DD-PBE0 predicts that an O vacancy in amorphous In-Ga-Zn oxide (In:Ga:Zn = 10:1:1) (177-atom sample no. 1, Fermi level at the conduction band minimum, against ½O2) (remark: a learned potential made the glass; not checked against measurements) has an E_form (q = +2, most stable site) of 1.68 eV.

HSE06 (relaxed in HSE06) predicts that O-site vacancy in the amorphous phase of In2O3 (180-atom sample no. 4, Fermi level at the conduction band minimum, against ½O2) (remark: a learned potential made the glass; not checked against measurements) has an E_form (q = +2, most stable site) of 0.90 eV.

DFT-HSE06 gives amorphous indium gallium tin oxide (In:Ga:Sn = 4:1:1 in atomic ratio) with interstitial hydrogen (155-atom sample no. 2, Fermi level at the conduction band minimum, against ½H2) (remark: a learned potential made the glass; not checked against measurements; includes a lasting rearrangement of the glass) a formation energy at the energetically preferred site for a hydroxyl beside a pair of trapped electrons, net charge -1 of -0.43 eV.

DFT-r2SCAN predicts that H_i in a-In-Si-O (In:Si = 14:1) (152-atom sample no. 5, Fermi level at the conduction band minimum, against ½H2) (remark: a learned potential made the glass; not checked against measurements; the trap may ionise in a larger cell; includes a lasting rearrangement of the glass) has a formation energy at the energetically preferred site for a hydroxyl beside a pair of trapped electrons, net charge -1 of 0.48 eV.

DFT-HSE06 predicts that oxygen vacancy (V_O) in amorphous indium zinc oxide with In:Zn = 1:2 (156-atom sample no. 7, Fermi level at the conduction band minimum, against ½O2) (remark: a learned potential made the glass; not checked against measurements) has an E_form (q = 0, most stable site) of 2.55 eV.